1. GaAs, arsenic-tellurium pair (AsGa–TeAs), charge 0, spin 1/2, about C3v symmetry: DD-PBE0 on HSE06 geometries total arsenic spin population 0.78 electrons, total gallium spin population 0.20 electrons, total tellurium spin population 0.02 electrons